DFT results

F in an interstitial position in CoSi [P2_13, #198] (ground-state configuration, F adjacent to 2 Si and 2 Co) was studied in DFT (r2SCAN), where its shortest F-Si interatomic distance equals 1.71 Å, its shortest F-Co interatomic distance equals 1.89 Å and its F offset from the nearest ideal Si position equals 1.19 Å.

interstitial F at the Σ11 (113)[1-10] symmetric tilt grain boundary in fluorite CoSi2 (solute coverage of 1.07 nm⁻²) was studied in DFT (r2SCAN), where its nearest-neighbor F-Si distance (shortest) equals 1.74 Å and its change in grain boundary normal expansion with respect to the clean boundary equals 0.01 Å.